DFT results

Zn₆GeO₈ (Fm3̄m, cubic) | r2SCAN+D3(BJ)-ATM | average electronic part of the relative permittivity: 4.217 | isotropically averaged refractive index n(λ → ∞): 2.054 | signed birefringence (nε − nω): 0.000